Computed values

1. tetradymite (Bi₂Te₂S) in R3̄m, #166, +1.12% shear strain between [1-100] and [0001]: r2SCAN+rVV10 energy relative to the unstrained cell 0.192 meV/atom, shear stress 0.165 GPa
2. RbCd2BO3BrCl in R3: r²SCAN (remark: without LO-TO splitting) highest zone-center phonon frequency 1241 cm⁻¹
3. Cd₄MgSe₂Te₃ in Imm2, #44: GGA-PBEsol shear modulus (Hill average) 13.81 GPa, Young's modulus (Hill average) 37.49 GPa, Poisson's ratio (Hill average) 0.358, longitudinal speed of sound in a polycrystal 3.412 km/s, transverse speed of sound in a polycrystal 1.606 km/s
4. AgCd₂GaTe₄ in I4̄2m, #121, -0.5% biaxial strain in the (001) plane: PET-OMAD-S (machine-learned potential) energy relative to the unstrained cell 0.235 meV/atom, mean in-plane stress, positive in tension -0.237 GPa
5. Ta₂Mo₄C₃N₃ in P3m1, #156: r2SCAN+SOC formation energy -0.4 eV per atom
6. Ta₂W₄Ti in R3̄m, #166: PBEsol+DMFT largest lasting moment of a d shell in the paramagnet 0.241 μB, largest instantaneous moment of a d shell 1.608 μB, mass enhancement of the quasiparticles 1.066
7. Cu₃In in Pm3̄m, #221, on the lattice of Ag3In: LDA (remark: without LO-TO splitting) highest zone-center phonon frequency 101 cm⁻¹
8. tetragonal SrCuO₂: PET-OMAD-S (machine-learned potential) elastic constant C44 48.68 GPa, Poisson's ratio (Hill average) 0.268, longitudinal speed of sound in a polycrystal 5.933 km/s, transverse speed of sound in a polycrystal 3.341 km/s, elastic Debye temperature 471.4 K
9. LaYCo in Immm, #71, +1.6% uniaxial strain along [100]: HSE06 volume 26 Å³ per atom
10. Sr₂AlO₃H in I4mm, #107, at 6 GPa: GGA-PBEsol calculated smallest direct gap 4.491 eV
11. Cr₅FeIr₂N₂ in I4/mmm, #139: r²SCAN (remark: doubtful: the cells may be in different spin or electronic states, so their differences needn't come from the stated change) highest zone-centre vibration of the computed cell 626.0 cm⁻¹
12. K₂CoF₂Br₂ in C2/m, #12: GGA-PBEsol bulk modulus 25 GPa